Computed values

## V$_{5}$Mn$_{4}$Co (P4/mmm, #123)
DFT (r2SCAN) results
ħω_p: 3.46 eV
RMS Fermi velocity: 3.48 ×10⁵ m/s
ρ·λ: 16.5 ×10⁻¹⁶ Ω m²
minimum plasma energy ħω_p: 2.61 eV
Drude plasma energy (maximum over directions): 3.81 eV
ρλ product along the best axis: 14.1 ×10⁻¹⁶ Ω m²